With GGA-PBEsol, we obtain for Ti3V2Al (space group Cmmm) (remark: doubtful: the cell and its end members may not have kept one structure) an alloy formation enthalpy from the Cmmm parent compounds V5Al and Ti5Al of 57.14 meV/atom.